| formula | symmetry | method | mass density [g/cc] | signed distance to the hull of all other phases (positive above) [meV atom⁻¹] | cohesive energy (E_coh) [eV atom⁻¹] | DOS at E_F [per eV per atom] |
|---|---|---|---|---|---|---|
| HfZrS | P-3m1 | DFT (r2SCAN) | 8.52 | 139 | 6.10 | 0.82 |